DFT results

HSE06+D3(BJ) predicts that C8H4Cl2N2 (C2/c, no. 15) (at 4 GPa) has a calculated VBM–CBM gap of 3.0 eV.